Computed values

## ZrFeCo4 [F-43m]
PBEsol+DMFT results
largest lasting moment of a d shell in the paramagnet: 2.634 μB
largest instantaneous moment of a d shell: 2.819 μB

## Cr5Te4 [I4/m]
PBEsol+DMFT results
largest lasting moment of a d shell in the paramagnet: 0.470 μB
largest instantaneous moment of a d shell: 1.975 μB
mass enhancement of the quasiparticles: 1.495

## NbNi₄V [Pmmn]
PBEsol+DMFT results
largest lasting moment of a d shell in the paramagnet: 0.297 μB
largest instantaneous moment of a d shell: 1.919 μB
mass enhancement of the quasiparticles: 1.382

## CoPt3Pd4 [C2/m]
PBEsol+DMFT results
largest lasting moment of a d shell in the paramagnet: 1.885 μB
largest instantaneous moment of a d shell: 2.013 μB

## Ag₂Cu₄Ni [R3m], P = 10 GPa
PBEsol+DMFT results
largest lasting moment of a d shell in the paramagnet: 0.251 μB
largest instantaneous moment of a d shell: 1.002 μB
mass enhancement of the quasiparticles: 1.560

## Ni₃S [C2/m], P = 10 GPa
PBEsol+DMFT results
largest lasting moment of a d shell in the paramagnet: 0.160 μB
largest instantaneous moment of a d shell: 1.020 μB
mass enhancement of the quasiparticles: 1.624

## Fe₂MnPd [Fm-3m]
PBEsol+DMFT results
largest lasting moment of a d shell in the paramagnet: 3.433 μB
largest instantaneous moment of a d shell: 3.623 μB

## HfMoSe₃Te [Pm]
PBEsol+DMFT results
largest lasting moment of a d shell in the paramagnet: 1.782 μB
largest instantaneous moment of a d shell: 2.405 μB

## CoGe₂Ni₂W [P4mm], constrained to the WPdNi₂Ge₂ lattice
PBEsol+DMFT results
largest lasting moment of a d shell in the paramagnet: 0.895 μB
largest instantaneous moment of a d shell: 1.603 μB
mass enhancement of the quasiparticles: 1.817

## Fe₂GeLa [P6₃/mmc]
PBEsol+DMFT results
largest lasting moment of a d shell in the paramagnet: 1.356 μB
largest instantaneous moment of a d shell: 2.123 μB
mass enhancement of the quasiparticles: 3.308

## CoPt3 [Pm-3m]
PBEsol+DMFT results
largest lasting moment of a d shell in the paramagnet: 1.760 μB
largest instantaneous moment of a d shell: 1.977 μB

## CoFe₂Ge [P4/mmm]
PBEsol+DMFT results
largest lasting moment of a d shell in the paramagnet: 1.700 μB
largest instantaneous moment of a d shell: 2.261 μB